DFT results

| crystal | space group | functional | magnetization M [μB per atom] |
|---|---|---|---|
| rhombohedral perovskite CsGeBr3 | - | DFT-r2SCAN | 0.00 |
| MgO | Fm-3m | DFT-r2SCAN | 0.00 |
| face-centered cubic Pb | - | DFT-r2SCAN | 0.00 |
| CsSiI3 | R3m | DFT-r2SCAN | 0.00 |
| potassium palladium fluoride (KPdF3) | Pm-3m | DFT-r2SCAN | 0.00 |
| 2H-ZnSe | - | DFT-r2SCAN | 0.00 |
| LiMnSiO4 | Imma | DFT-r2SCAN | 0.00 |